First-principles data

[DFT-r2SCAN] (111) twin boundary in MnP-type NiSi with interstitial F, most energetically favourable interstice, solute density of one atom per 1.14 nm² (remark: not checked against measurements): energy of the segregated solute minus that of the solute at an interstitial site in bulk NiSi = -1.56 eV
[r2SCAN+rVV10] interstitial H at the coincidence interface of Pnma NiSi(010) with two sheets of graphene, most stable interstitial site, one solute atom per 1.13 nm², matched at 4:21 surface cells, rotated by 12.6°, graphene strained by 2.4% and 1% (remark: not checked against measurements; an idealized interface, with no sites tried inside the graphene): energy of the segregated solute minus that of the solute at an interstitial site in bulk NiSi = -1.59 eV